compound	symmetry	system	theory	result
orthorhombic Ir6ZnAl5	#65	-	r2SCAN meta-GGA	density 13.98 g/cm³; energy above competing phases -9 meV/atom; cohesive energy 6.13 eV/atom; states at Fermi level 0.11 per eV per atom
Cs2SnSeS2	C2/m	-	r²SCAN+rVV10	density 3.98 g/cm³; energy above competing phases 10 meV/atom; cohesive energy 3.45 eV/atom
trigonal Ti2Ge2F15	#143	-	r²SCAN+U+rVV10	density 2.57 g/cm³; energy above competing phases 52 meV/atom
rhombohedral Al2CCl2	#166	-	r²SCAN+rVV10	density 2.69 g/cm³; energy above competing phases 206 meV/atom; cohesive energy 4.45 eV/atom
Li5AlH2F6	P4332	-	r2SCAN meta-GGA	density 2.22 g/cm³; energy above competing phases 54 meV/atom; cohesive energy 4.13 eV/atom
monoclinic Ba6Sr20MgO26	#8	-	r2SCAN meta-GGA	density 5.12 g/cm³; energy above competing phases 63 meV/atom; cohesive energy 5.15 eV/atom
monoclinic UReB4	#10	-	r2SCAN meta-GGA	density 12.55 g/cm³; energy above competing phases 126 meV/atom; cohesive energy 6.75 eV/atom; states at Fermi level 0.39 per eV per atom
monoclinic Si16C15N	#8	-	HSEsol	density 3.28 g/cm³; energy above competing phases 63 meV/atom
monoclinic CsV2Sb2	#12	-	r²SCAN+rVV10	density 5.70 g/cm³; energy above competing phases 91 meV/atom; cohesive energy 3.58 eV/atom; states at Fermi level 0.31 per eV per atom
ZrGa4	P4/mmm	no spin	r2SCAN meta-GGA	density 6.97 g/cm³; cohesive energy 3.79 eV/atom; states at Fermi level 0.328 per eV per atom
rhombohedral Nb2O3	#167	-	r2SCAN meta-GGA	density 6.68 g/cm³
trigonal NiZrTe2	#156	-	r2SCAN meta-GGA	density 6.25 g/cm³; cohesive energy 4.59 eV/atom